Calculated properties

| Formula | Space group | Theory | Result |
|---|---|---|---|
| TbYIn2Al4 | P4/mmm | DFT (r2SCAN) | bulk modulus B 72 GPa |
| Sc3Ag2 | I4/mmm | hybrid DFT (HSE06) | lowest zone-center optical phonon frequency (negative if imaginary) 84.89 cm^-1 |